Arsenic at an interstitial site in monoclinic tritin tetraoxide [P2₁/c] was studied in the study of a defect in DD-RSH-CAM (with r2SCAN+rVV10's lattice and size correction), where its DD-RSH-CAM donor ionization energy equals 1.58 eV, its defect acceptor level above the VBM (DD-RSH-CAM) equals 1.90 eV and its depth of the deepest CTL from the closest band edge (DD-RSH-CAM functional) equals 1.33 eV.

hexagonal Pb₃SrO₄ [P-62c] was studied in r2SCAN, where its formation energy from the elements equals -1.63 eV atom⁻¹.

rocksaline MoMgN₂ was studied in HSE06, where its formation energy from the elements equals -0.94 eV atom⁻¹.

Within r2SCAN+U, scaled to measurement, clinopyroxene magnesium metagermanate [C2/c] is found to have a r2SCAN+U-derived photon energy of Mn(II) emission of 1.81 eV.

rhombohedral Sr₄BaO₅ [R-3m] was studied in r2SCAN, where its volume per atom equals 17.9 Å³/atom.

Within r2SCAN+rVV10, tetragonal AlIn₂P₃ [I-4m2] is found to have a modulus of rigidity of 39 GPa and an elastic modulus (E) of 99 GPa.

The (111) surface of La4PtO8 [C2/m] was studied in r2SCAN+U+rVV10, where its surface energy σ equals 1.06 J/m^2.

The (111) surface of CdSc2Se4 [Fd-3m] was studied in r2SCAN, where its surface energy σ equals 0.68 J/m^2.

tetragonal dodecacalcium hepta-aluminate (310) [I-4] was studied in r2SCAN (remark: perhaps lowered by a distortion), where its surface energy σ equals 1.17 J/m^2.

Os in dilute solid solution in orthorhombic RhRu₆Ta₅ [Immm] was studied in r2SCAN, where its Os solution enthalpy equals -0.29 eV, its solution energy of Os at the solubility limit equals -0.05 eV and its Os-induced volume change per dopant atom equals 0.4 Å³.

Within a search for hops corrected in HSE06 (with a learned potential, which alone relaxed some or all structures), tetragonal thallium(I) metaborate [P4₁] is found to have an E_m (Cu_i, lowest-barrier path, HSE06) of 0.679 eV.

Within r2SCAN, SrCaPb [Pnma] is found to have a crystal density of 5.19 g/cc, a ΔE vs. competing phases of -33 meV per atom and a cohesive energy per atom of 2.99 eV atom⁻¹.

Within r2SCAN, cubic InTi₃B [Pm-3m] is found to have a Wulff shape elongation of 1, a flatness of the crystal's equilibrium form of 1, a largest {hkl} Wulff area fraction of 51 %, an average surface energy γ_avg of the Wulff particle of 2.177 J/m^2, a 5 nm particle formation energy of -0.193 eV atom⁻¹ and a sphericity Ψ of the equilibrium particle shape of 0.94.

tetragonal copper cadmium germanium selenide was studied in r2SCAN, where its Wulff shape elongation equals 1, its flatness of the crystal's equilibrium form equals 1.521, its largest {hkl} Wulff area fraction equals 36 %, its average surface energy γ_avg of the Wulff particle equals 0.43 J/m^2, its 5 nm particle formation energy equals -0.337 eV atom⁻¹ and its sphericity Ψ of the equilibrium particle shape equals 0.92.

Within r2SCAN0, monoclinic CuSr₁₁Ba₂₄O₃₆ [Pm] is found to have a formation energy from the elements of -2.73 eV atom⁻¹.

HfSnO4 [Cmmm] was studied in HSE06, where its volume per atom equals 12.3 Å³/atom.